Compound	Symmetry	Theory	Result
Nb14MoAl	P4/mmm	r²SCAN	ω_p 5.53 eV; root mean square (RMS) electron velocity on the Fermi surface 4.29 ×10⁵ m/s; bulk resistivity × electron mean free path 7.37 ×10⁻¹⁶ Ω m²; lowest plasma frequency ω_p 5.52 eV; maximum Drude plasma frequency 5.56 eV; best-axis ρλ 7.01 ×10⁻¹⁶ Ω m²
quaternary Heusler VCoRuSi	-	r²SCAN	V atomic magnetic moment μ(V) 0.53 μB; Co atomic magnetic moment μ(Co) 1.50 μB; Ru atomic magnetic moment μ(Ru) 0.06 μB
Na2YAcSe4	P2/m	r²SCAN+rVV10 shifted to the HSE06 gap	refractive index n at 589 nm for polarisation normal to (100) 2.37; refractive index n_b at 589 nm 2.50; refractive index n_c at 589 nm 2.52
C28H46Li2N4	P-1	r²SCAN+rVV10	Bader partial charge averaged over Li sites 0.88 e; Bader partial charge averaged over C sites 0.07 e; Bader partial charge averaged over N sites -1.13 e; Bader partial charge averaged over H sites 0.02 e